Computed values

With PBEsol, we obtain for Cs3RbBr4 (space group Cmmm) (+3% uniaxial strain along [001], other dimensions held) a static dielectric constant κ of 6.3.
With r2SCAN, we obtain for Au₂Al₂S₂TeSe (space group P1) a static dielectric constant κ of 8.8.
With PBEsol, we obtain for Na₃HF₂ (space group Immm) (uniaxial [001] strain of +1.6%, laterally clamped) a static dielectric constant κ of 6.7.
Calculations on SrAl₂Te₄ (space group I422) with r²SCAN+D3(BJ) yield a static dielectric constant κ of 10.9.
Calculations on MgSc₂SeS₂Te (space group P1) with PBEsol yield a static dielectric constant κ of 8.9.
Calculations on RbK₃Zn₂As₂H₂ (space group Pm) (uniaxial [001] strain of -3.6%, laterally clamped) with PBEsol yield a static dielectric constant κ of 10.0.
Calculations on CaSnF₆ (space group Fm3̄m) with PBEsol yield a static dielectric constant κ of 4.8.
Calculations on GeSe₂O₆ (space group P2₁/c) with r2SCAN yield a static dielectric constant κ of 7.4.
Calculations on K2TlCl3 (space group Immm) with r2SCAN yield a static dielectric constant κ of 9.0.
With PBEsol, we obtain for AlNbO4 (space group F-43m) a static dielectric constant κ of 3.8. When AlNbO4 (C2/m) is measured, the static permittivity is 12 (ceramic, at microwave frequency).
With PBEsol, we obtain for CsRbK₂Au₂Sb₂ (space group Pm) (remark: doubtful) a static dielectric constant κ of 13.6.
Calculations on Sc2Si2O7 (space group P21/c) with PBEsol yield a static dielectric constant κ of 11.1.
Calculations on BaSrH3I (space group C2/m) with PBEsol yield a static dielectric constant κ of 11.7.
Calculations on BaAlGaO₄ (space group Cc) with r2SCAN yield a static dielectric constant κ of 10.5.
With PBEsol, we obtain for Ba2OTe (space group P4/nmm) (+1.5% shear strain between [001] and [100]) a static dielectric constant κ of 17.3.
Calculations on RbKAuAs (space group P2₁/m) (ε_biax = -0.75% in the (010) plane) with PBEsol (remark: doubtful) yield a static dielectric constant κ of 12.7.
Calculations on Ba3Sc2Cu2O5S2 (space group I4/mmm) (-2.25% uniaxial strain along [001], other dimensions held) with r2SCAN yield a static dielectric constant κ of 20.5.
With PBEsol, we obtain for MgLuNO (space group Pmma) (remark: doubtful) a static dielectric constant κ of 30.9.
With PBEsol, we obtain for CdBe₃SeTe₃ (space group R3m) (at p = 2 GPa) a static dielectric constant κ of 9.1.
Calculations on CsK₂Cu₃As₂ (space group R3̄m) (at p = 8 GPa) with r2SCAN (remark: doubtful) yield a static dielectric constant κ of 11.2.
With r²SCAN+D3(BJ), we obtain for CsRbAu2H6 (space group I-4m2) a static dielectric constant κ of 7.9.
Calculations on Rb2InGaS4 (space group P2/m) with r2SCAN yield a static dielectric constant κ of 17.5.
Calculations on HfTiSi2S8 (space group I-4m2) with r2SCAN (remark: doubtful) yield a static dielectric constant κ of 17.8.
Calculations on La₃TaO₇ (space group Cmcm) (lattice parameters set to Y₃TaO₇ values) with PBEsol yield a static dielectric constant κ of 20.3.